crystal, case, functional, remark, apparent activation energy relative to the separated reactants [eV], activation energy E_a referenced to the adsorbed state [eV]
methylated amorphous SiO2 with 2.8 × 10¹⁴ Si-CH3/cm² and 1.4 × 10¹⁴ OH/cm² (SiOCH model), "reaction O-[C3H9Si]* + Ru(EtCp)2 → O-Ru(EtCp)* + [C3H9Si]EtCp (Ru(EtCp)2 = bis(ethylcyclopentadienyl)ruthenium) at a full inhibitor layer of (dimethylamino)trimethylsilane (bound by SiMe3(NMe2) + H* → SiC3H9* + C2H7N; 0.7 per nm²), 1.45 nm² cell", optB88-vdW//r2SCAN+rVV10, "not checked against measurements; a higher saddle may lie on the way; from a constrained structure, not a true saddle; one patch of a glass that a learned potential made; the slab may have a lower form", 2.76, 3.74